DFT results

| Compound | System | Functional | Result |
|---|---|---|---|
| polar orthorhombic (Pca21) ZrO2 with La on 6.25% of the cation sites and compensating vacancies on 1.56% of the O sites | (001) thin film under -3% biaxial strain, one quasirandom Zr30La2O63 supercell | r²SCAN+rVV10 | mean polar off-site displacement of the anion sublattice from fluorite 0.312 Å; mean biaxial stress (tension positive) -12.9 GPa |
| Hf0.5Zr0.5O2 (Pca2₁) | (011) thin film under +1% biaxial strain, one quasirandom Hf16Zr16O64 supercell | r²SCAN+rVV10 | mean polar off-site displacement of the anion sublattice from fluorite 0.279 Å |